DFT results

Task: estimate the r2SCAN+rVV10 result for the band of the rock of CH3 bonded to N (the 2nd highest in wavenumber of 3 such; 3 modes per cell) at the reacting site after the step La-O-H* + Hf(NMe2)4 → La-O-Hf(NMe2)3* + HNMe2 (earlier: LaCp3 binds at O-H and loses Cp as CpH, then H2O replaces the grafted group's Cp with OH, releasing CpH (twice)) on α-cristobalite SiO2(101) with 4.9 single silanols per nm² (1.6 nm² cell) (remark: such values missed their lab check in r2SCAN+rVV10; other bonds also changed, which the equation doesn't show; the product may have lower forms).
Answer: intensity-weighted harmonic frequency ΣI_iω_i/ΣI_i 1152 cm-1 and harmonic frequency with H replaced by D 927 cm-1